DFT results

tetragonal Ag1 Zn1 Zr4 (110) surface (space group P4/mmm, No. 123), 6.9 Å thick film
functional: HISS+SOC
electronic density of states near the Fermi level (within about 0.2 eV): 0.816 states/eV per atom

ZrTaAlC (space group P63mc), (10-10) surface, 13.7 Å film
functional: DFT-HSE06
electronic density of states near the Fermi level (within about 0.2 eV): 0.436 states/eV per atom

NbMoN (space group P4/nmm), (100) surface, 12.3 Å film
functional: DFT-PBEsol
electronic density of states near the Fermi level (within about 0.2 eV): 0.489 states/eV per atom

orthorhombic As2 Zr3 (100) surface (space group Pnma, No. 62), 10.5 Å thick film
functional: TASK
electronic density of states near the Fermi level (within about 0.2 eV): 0.672 states/eV per atom